First-principles data

LAK + Boltzmann transport with a constant mean free path predicts that CaPtGe2 (calcium platinum germanide) (Immm) (crystal structure from r²SCAN, cell edges a, b, c in order of increasing length) (remark: the same calculation in r2SCAN missed its lab check; a component's sign depends on the scattering that is assumed; so anisotropic that a polycrystal's value can lie far from the mean) has an ordinary RH at 295 K (H ∥ a, low-field limit, negative if electron-like) of -3.30 ×10⁻¹⁰ m³/C, an ordinary Hall coefficient for B ∥ b and ωcτ ≪ 1 at 295 K (RH < 0 for electrons) of 1.59 ×10⁻¹⁰ m³/C, a low-field ordinary Hall coefficient RH at 295 K for B ∥ c of -0.277 ×10⁻¹⁰ m³/C and a 295 K ordinary Hall coeff. (low field, avg. over directions, − for electrons, + for holes) of -0.661 ×10⁻¹⁰ m³/C.